bare copper(111), HfCl4 adsorbed on a full inhibitor layer of diethyl disulfide (bound by Et2S2 → 2 C2H5S*; 2.7 per nm²), less one molecule per cell,, 1.48 nm² cell; transition-state theory on optB88-vdW//r2SCAN+rVV10 (remark: not checked against measurements; the inhibitors move aside, over an unknown barrier; the reference layer relaxed to a lower form; with estimated vibrations); molecular desorption activation energy from the local Arrhenius slope at 250 °C: 1.70 eV; log10(k_des/s⁻¹) for molecular desorption at 150 °C: -3.5; log10(k_des/s⁻¹) for molecular desorption at 250 °C: 0.4; log10(k_des/s⁻¹) for molecular desorption at 350 °C: 3.1